Computed values

TaScSrBaO6 (P4_2/mmc) by DFT (PBEsol) => energy relative to the ordered F-43m structure -1.882 meV atom⁻¹
GaCuSi (P4_2/mmc) by PET-OMat-S (machine-learned potential) => energy relative to the ordered F-43m structure 2.379 meV atom⁻¹
BaSrZrSnO6 (P42/mmc) by DFT (r2SCAN) => energy relative to the ordered F-43m structure -2.118 meV atom⁻¹
CoMnS (P4/nmm) by BLYP (remark: doubtful: it includes the strain energy of another functional's geometry) => energy relative to the ordered F-43m structure 55.59 meV atom⁻¹
AuLiSb (P-43m) by DFT (LDA) (remark: doubtful: it includes the strain energy of another functional's geometry) => energy relative to the ordered F-43m structure 97.34 meV atom⁻¹
NbZrPbBaO6 (P4_2/mmc) by DFT (PBE) (remark: doubtful: it includes the strain energy of another functional's geometry) => energy relative to the ordered F-43m structure 2.508 meV atom⁻¹
BiPtLu (P-43m) by optB86b-vdW (remark: doubtful: it includes the strain energy of another functional's geometry) => energy relative to the ordered F-43m structure 225.4 meV atom⁻¹
ZrNF (P4/nmm) by revPBE => energy relative to the ordered F-43m structure -190.0 meV atom⁻¹
MnPtSb (P-43m) by DFT (LDA) (remark: doubtful: it includes the strain energy of another functional's geometry) => energy relative to the ordered F-43m structure 226.0 meV atom⁻¹
TlKTeCl6 (P4/nmm) by DFT (LDA) => energy relative to the ordered F-43m structure 0.429 meV atom⁻¹
BaSrZrTiO6 (P4/nmm) by rSCAN (remark: doubtful: it includes the strain energy of another functional's geometry) => energy relative to the ordered F-43m structure -4.701 meV atom⁻¹
NbNiSi (P4/nmm) by SevenNet-0 (machine-learned potential) => energy relative to the ordered F-43m structure 198.5 meV atom⁻¹